Calculated properties

crystal  symmetry  theory  result
Ce₂SF₄  #166  r2SCAN+U  mean Bader charge (Ce) 2.26 e; mean Bader charge (S) -1.32 e; mean Bader charge (F) -0.80 e
Zn₅AgCu₄  #123  DFT-r2SCAN  mean Bader charge (Cu) -0.18 e; mean Bader charge (Ag) -0.25 e; mean Bader charge (Zn) 0.19 e